DFT results

r2SCAN+rVV10 gives one H2 molecule in amorphous carbon-doped silicon oxide (SiCOH) with a methyl/Si molar ratio of one third (represented by Si$_{30}$C$_{10}$O$_{55}$H$_{30}$) (most stable site in a single supercell, center 2.37 Å from the nearest unperturbed host atom, shortest guest–host distance d(H–H) = 2.55 Å, static) (remark: the glass is a bond-switching model) a Bader charge of the molecule of 0.00 e, a bond length in the molecule of 0.746 Å, a largest displacement of an atom of the glass of 0.17 Å and a strain energy of the glass of 0.01 eV. PBEsol ΔSCF on r2SCAN+rVV10 geometries predicts that a C atom (in C13H17Hf; bonded to 3 C and Hf; one of 2 alike) of the adsorbed product of the step O-H* + Hf(MeCp)2Me(OMe) → O-Hf(MeCp)2Me* + MeOH on α-cristobalite SiO$_{2}$(101) surface with 4.9 single silanol groups per nm² (adsorbed at an areal density of 0.61/nm²) (remark: not checked against measurements; the product may have lower forms) has a core-level C 1s binding-energy shift (relative to C bonded to 3 C and Hf in gaseous Hf(MeCp)2Me(OMe)) of 0.22 eV. LC-ωPBE-D3(BJ)/SMD//B3LYP-D4 gives the reaction in water in which peracetic acid oxidizes the Si–Si bond of Si(OH)$_{3}$–SiH$_{3}$ (a molecular model of silicon) (1 M etchant, +3 explicit H2O, multi-step oxidation) (remark: this method missed its lab check; the change with temperature is unreliable) a log10 of the Eyring rate per bond in s⁻¹ (80 °C, 1 mol/L of etchant) of -2.6. ωB97M-V//PBE0-D3(BJ) gives the gas-phase reaction cyclo[CH(SiH3)CHCHCHCH] → cyclo[C(SiH2)CHCHCHCH] + H2 (remark: not checked against measurements) a reaction enthalpy at 298 K of 194.0 kJ/mol.